Simulation summary

Calculations on ZnGa2TeS3 in P1, #1 with r2SCAN shifted to the HSE06 gap yield a computed onset–gap separation (E_onset − E_gap) of 0.21 eV, a direct-transition absorption onset at α = 10 × 10⁴ cm⁻¹ of 3.43 eV, an absorption coefficient at 589 nm from direct transitions of 0.00 per μm and a limiting efficiency of a 0.5-micrometre-thick solar cell based on the direct absorption spectrum of 6.7 %.
Calculations on barium magnesium antimonide (Ba2MgSb2) in Ibam, #72 with r2SCAN+rVV10 yield an effective mass of electrons of 0.44 m_e.
Calculations on Cu2SiTe3 in Fdd2, #43 with r2SCAN+rVV10 yield a density of states effective mass for electrons of 0.70 m_e, an electron effective density of states (Nc) at 300 K of 1.5e+19 cm^-3, an energy separation to the next conduction band of 0.00 eV, a m_h of 0.40 m_e, a valence band DOS mass of 0.44 m_e and a 300 K effective density of valence-band states N_V of 7.3e+18 cm^-3.
Calculations on BiScGeO5 in C2/c with r2SCAN yield a mean Bi Bader volume of 18.4 Å^3, a mean Sc Bader volume of 8.3 Å^3, a mean Ge Bader volume of 7.9 Å^3 and a mean O Bader volume of 14.3 Å^3.